Simulation summary

Ga3Al3N5P (P3m1), Zn substituting for Al (site 2 of 3), 1 in 9 by optB88-vdW => substitution energy 2.4 eV
ordered CuAl0.5Ga0.5S2 (I-4, No. 82), neutral Cu vacancy defect (VCu) (site 2 of 2), 32-atom cell by DFT-r2SCAN (remark: doubtful: the moment doesn't fit the electron count, so bands are partly filled on this k-mesh) => net spin moment of the cell 0.805 μB, largest spin moment on one atom 0.086 μB
β-Si3N4, (0001) facet, 4.4 Å film by PBE+D3(BJ) => electron affinity 4.7 eV; vs experimental value: Si3N4 (amorphous): electron affinity 2 eV
PbSiGe2 (Pmn21), (010) surface, 8.5 Å film by DFT-PBE => mean distance to the nearest neighbour 2.487 Å, distance between the film's outermost nuclei 6.806 Å, shortest distance between two atoms 2.361 Å
Co1 Fe2 Pd1 (P4/mmm, No. 123) by DFT (LDA) => density of states within about 0.2 eV of the Fermi level 0.769 states/eV per atom, mean Fermi velocity 3.228 10⁵ m/s, spin polarisation near the Fermi level -60.98 %, largest spin moment on one atom 2.812 μB
Al1 As3 Ga1 In1 (Imm2, No. 44), (010) facet, 10.4 Å film by DFT (LDA) => ionization energy 5.1 eV
beta-TeO2, two-dimensional structure, 2 layers by PBEsol+D3(BJ) => hole mass (harmonic mean over directions) 0.559 m_e
Y2ScInN4 (R3m), C substituting for N (next to 3 In and 3 Y), 6.25% C by DFT-PBEsol => calculated widest gap near the Fermi level 0.624 eV, calculated gap between filled and empty levels 0.000 eV